Computed values

According to PET-MAD-S 1.6+D3(BJ) (machine-learned potential), trigonal Cs1 Cu3 Se2 [P-3m1, no. 164] has a K0 of 19 GPa.